First-principles data

## 4H-SiC in P6_3mc, (Al_Si + Al_Si) complex, 4H polytype, charge -1, spin 1/2, on the hexagonal site of Si and the hexagonal site of Si, about Cs symmetry, nucleus: C with 2 Si at 1.83 to 1.84 Å and 2 Al at 2.00 Å, with the most spin
HSE06 results
isotropic ¹³C hyperfine coupling constant: 25.5 MHz
¹³C anisotropic hyperfine parameter b (A∥ = a + 2b): 34.9 MHz
net spin within the atom's Voronoi cell: 0.354 electrons
integrated s spin density inside the atomic PAW sphere: 0.010 electrons
p-projected spin magnetization within the atom's PAW sphere: 0.198 electrons

## C in Fd-3m, In_C center, charge 0, spin 1/2, about C3v symmetry, nucleus: C with 4 C at 1.52 to 1.55 Å, 5.41 Å from the atom with the most spin, mean of 3 alike
DD-PBE0 on HSE06 geometries results
isotropic ¹³C hyperfine coupling constant: 5.22 MHz
¹³C anisotropic hyperfine parameter b (A∥ = a + 2b): 1.27 MHz
net spin within the atom's Voronoi cell: 0.008 electrons